low-density a-InGaZnO₄ (ρ = 5.53 g/cm³), O atom (neighbours Zn at 1.92 Å (which has 4 O), Zn at 1.96 Å (4 O), Zn at 2.01 Å (4 O), Ga at 2.08 Å (5 O)), quenched structure 6, no defects
functional: LAK ΔSCF on r2SCAN geometries
remark: not checked against measurements; a learned potential made the glass
ΔBE(O 1s) relative to the O mean in the defect-free film: -0.06 eV

am-SiO₂ with a surface OH concentration of 4.1 per nm², surface Si atom (bonded to 3 O, and to O of the adsorbate; 1.3 Å below the adsorbate-free surface's top heavy atom) beside reacted benzaldehyde (inserted into a surface Si-O bond), adsorption density 0.69 nm⁻²
functional: r2SCAN on r2SCAN+rVV10 geometries
remark: one small patch, and a learned potential made the glass; the surface is metastable, as it has a lower form; other products may be lower
Si Bader charge (ground state): 3.22 e
Bader charge of Si with the core hole (hole charge included): 3.48 e

pristine ruthenium (0001) substrate, Hf atom (bonded to 4 N, and to Ru of the surface) of intact adsorbed Hf(NMe2)4, adsorption density 0.99 nm⁻²
functional: PBEsol ΔSCF on r2SCAN+rVV10 geometries
remark: its lab check passed, but had no case like this; its calibration, in a metal, may not carry over; less sure for a transition metal in a compound
binding energy of the Hf 4f7/2 photoemission line (zero at the Fermi level, calibrated using one measured line): 14.85 eV